Calculated properties

compound, case, theory, remark, C_Q(¹⁷O) [MHz], electric-field-gradient (EFG) asymmetry η
amorphous InGaZnO4 of low density (4.75 g/cm³), "O atom (bonded to 2 In and 2 Zn; 3.89 Å from the defect) at interstitial H (charge +1; as a hydroxyl; nearest metals Ga at 2.4 Å, In at 2.7 Å, Zn at 2.9 Å, In at 2.9 Å and Zn at 3.2 Å)", DFT-r2SCAN, such values missed their lab check; a learned potential made the glass, 2.16, 0.53